First-principles data

When a neutral sulfur antisite on the platinum site (S(Pt)) in PtSnS4 (P3m1, trigonal) (supercell size: 24 atoms) is calculated with rev-vdW-DF2, the calculated gap between filled and empty levels is 0.066 eV.
We ran HSE on titanium incorporated on the calcium sublattice (Ti(Ca)) in Bi2Ca3Sb (P63/mcm, hexagonal) (doped with 5.56% titanium) and found that its calculated gap between filled and empty levels is 0.000 eV.